[DFT (r2SCAN)] Cr2NiIr9 (P4/mmm): bulk modulus = 312 GPa
[DFT (r2SCAN)] SrPbCdO2Br2 (Cm): me* = 0.94 m₀
[DFT (r2SCAN)] La3Mg3Ir2Pt (P-62m): shortest Mg–Pt distance = 2.73 Å, shortest Mg–Ir distance = 2.95 Å, shortest La–Ir distance = 3.06 Å
[r2SCAN shifted to the HSE06 gap] spinel zinc thiochromite: RI (long-wavelength limit) = 2.78, clamped-ion dielectric permittivity ε(∞) = 7.70, index of refraction at 589 nm = 3.09, energy at which direct absorption first reaches 1 per micrometre = 2.39 eV, computed offset of the absorption onset above the band gap = 0.71 eV, energy at which direct absorption first reaches 10 per micrometre = 2.82 eV
[DFT (r2SCAN)] Ag2Zn7 (Cmcm): R at λ = 450 nm = 74 %, R at λ = 550 nm = 68 %, R at λ = 633 nm = 68 %, R at λ = 650 nm = 67 %
[DFT (r2SCAN)] Y2Cu7Al3 (P2/m): maximum ρλ over the transport axes = 16.9 ×10⁻¹⁶ Ω m²
[DFT (r2SCAN)] scandium monosulphide (ScS) (P6_3/mmc): maximum ρλ over the transport axes = 19.1 ×10⁻¹⁶ Ω m²
[DFT (r2SCAN)] Ti4InGa5 (P4/m): mean Ti Bader volume = 12.0 Å³, mean In Bader volume = 22.1 Å³, mean Ga Bader volume = 18.4 Å³
[r2SCAN+rVV10] C21H17ClFN3O2 (P1): ΔE(VB1–VB2) = 0.06 eV
[DFT (r2SCAN)] MoRhPt2 (I-4m2): R at λ = 450 nm = 69 %, R at λ = 550 nm = 69 %, R at λ = 633 nm = 71 %, R at λ = 650 nm = 70 %
[r2SCAN+U] K4Co3F12 (C2/m): formation energy per atom = -2.64 eV atom⁻¹
[r2SCAN+rVV10] Ti2At3Cl3 (P-62m): electron effective mass in the ab plane = 7.8 m₀, conduction-band effective mass along c = 5.2 m₀